Al3Zr (I4/mmm), Ni on Al's site, the 4c Al site, D023 structure; DFT-r2SCAN (remark: not checked against measurements); formation energy relative to the most stable Ni site in the extreme Al-rich limit, where a native defect has zero formation energy: 0.93 eV; formation energy relative to the most stable Ni site in the extreme Zr-rich limit, where a native defect has zero formation energy: 0.00 eV; formation energy relative to the most stable Ni site, at the midpoint of the chemical potential range: 0.00 eV